Computed values

| Formula | Symmetry | Functional | Result |
|---|---|---|---|
| Ni6Co2Ti3Sc | Cm | SevenNet-l3i5 (machine-learned potential) | shear modulus (Hill average) 61.11 GPa; Young's modulus (Hill average) 163.3 GPa; highest zone-centre vibration of the computed cell 367.5 cm⁻¹; energy of mixing from ScTi3Co8 and ScTi3Ni8 in the R3m structure 4.757 meV/atom; Poisson's ratio (Hill average) 0.336; longitudinal speed of sound in a polycrystal 5.848 km/s |
| Ga4AlP5 | R3m | PET-OMat-S (machine-learned potential) | shear modulus (Hill average) 49.34 GPa; Young's modulus (Hill average) 121.8 GPa; elastic constant C11 150.3 GPa; elastic constant C12 44.14 GPa; elastic constant C13 34.61 GPa; elastic constant C33 160.0 GPa |